DFT results

Q: What does r2SCAN give for Pd2Ca2Sb(001) surface (space group C2/c, #15) (Sb termination above Ca)?
A: The E_vac − EF is 4.10 eV.

Q: What does r2SCAN give for Sn3AgCe5(10-10) surface (space group P63/mcm, #193) (Sn termination above Ce)?
A: The E_vac − EF is 3.70 eV.

Q: What does r2SCAN give for Ga3ZnTi2(001) surface (space group Cmmm, #65) (Ti2Ga termination above ZnGa2)?
A: The E_vac − EF is 4.36 eV.

Q: What does r2SCAN give for In2Y6O(110) surface (space group Fm-3m, #225) (a half layer of Y termination above Y2In2O)?
A: The E_vac − EF is 3.23 eV.

Task: estimate the r2SCAN result for Cu7Ge(111) surface (space group Fm-3m, #225) (Cu3Ge termination above 4 Cu).
Answer: E_vac − EF 4.74 eV

Task: estimate the r2SCAN result for AuCu3-type Pd3Mg(100) surface (2 Pd termination above MgPd).
Answer: E_vac − EF 4.95 eV

Q: What does r2SCAN give for the (001) surface of Nb3Au2 (space group I4/mmm) (ending in Au over Nb)?
A: The E_vac − EF is 4.74 eV.

Task: estimate the r2SCAN result for Be13Gd(110) surface (space group Fm-3c, #226) (Be termination above 2 Be).
Answer: E_vac − EF 5.15 eV

Q: What does r²SCAN+rVV10 give for La6SbP2Se3(100) surface (space group C2/m, #12) (La2PSe termination above La2PSe)?
A: The E_vac − EF is 2.71 eV.

Q: What does r2SCAN give for Sn13Ni4Ca7(100) surface (space group P4/m, #83) (Sn termination above CaSn)?
A: The E_vac − EF is 4.36 eV.

Q: What does r2SCAN give for Cu2YGe2(101) surface (space group I4/mmm, #139) (Cu termination above Ge)?
A: The E_vac − EF is 4.81 eV.

Task: estimate the r2SCAN result for the (100) surface of tulameenite (CuPt2Fe) (PtCu termination above FePt).
Answer: E_vac − EF 4.86 eV

Task: estimate the r2SCAN result for the (001) surface of ScCoC2 (space group P4/nmm) (ending in ScC over C).
Answer: E_vac − EF 3.47 eV

Q: What does r2SCAN give for Ir2Ce(110) surface (space group Fd-3m, #227) (a half layer of Ir termination above CeIr)?
A: The E_vac − EF is 3.99 eV.

Q: What does r2SCAN give for Mg5Y3(001) surface (space group Cmmm, #65) (YMg3 termination above Y2Mg2)?
A: The E_vac − EF is 3.42 eV.

Task: estimate the r²SCAN+rVV10 result for the (201) surface of Ca3MgNi2 (space group C2/m) (ending in Ca over Mg and 2 Ni).
Answer: E_vac − EF 2.82 eV

Task: estimate the r2SCAN result for the (001) surface of La2Pd4GaSi3 (space group P-4m2) (ending in Pd over GaSi).
Answer: E_vac − EF 4.33 eV

Q: What does r2SCAN give for the (101) surface of YCo2In (space group Pmma) (ending in Co over In)?
A: The E_vac − EF is 4.18 eV.

Task: estimate the r2SCAN result for Co20V3B6(100) surface (space group Fm-3m, #225) (4 Co termination above 4 Co and VCo4B4).
Answer: E_vac − EF 4.53 eV

Task: estimate the r2SCAN result for the (12-1) surface of Ge3Si13 (space group P1) (ending in Ge2Si6 over GeSi7).
Answer: E_vac − EF 4.81 eV

Q: What does r2SCAN give for Al6AuCuLa2(001) surface (space group P4mm, #99) (La termination above Al)?
A: The E_vac − EF is 2.52 eV.

Q: What does r2SCAN give for the (100) surface of NbNiAs (space group Pnma) (ending in Nb over Ni)?
A: The E_vac − EF is 3.97 eV.

Task: estimate the r2SCAN result for Ru19La5P12(10-10) surface (space group P-62m, #189) (a half layer of Ru termination above P).
Answer: E_vac − EF 3.79 eV

Task: estimate the r2SCAN result for SnAuSm(10-12) surface (space group P63mc, #186) (Au termination above Sn).
Answer: E_vac − EF 3.68 eV